First-principles data

## orthorhombic Ca3Ni2Ga3 (space group Cmcm)
r²SCAN results
plasma frequency: 3.35 eV
Fermi-surface rms average of vF: 4.38 ×10⁵ m/s
ρλ: 20.2 ×10⁻¹⁶ Ω m²
ħω_p,min: 1.54 eV
maximum Drude plasma frequency: 4.91 eV
product of bulk resistivity and mean free path (ρ0λ) along the optimal axis: 9.52 ×10⁻¹⁶ Ω m²

## monoclinic Sr2Ag2Zn3 (space group C2/m)
r²SCAN results
ρλ along the worst axis: 33.0 ×10⁻¹⁶ Ω m²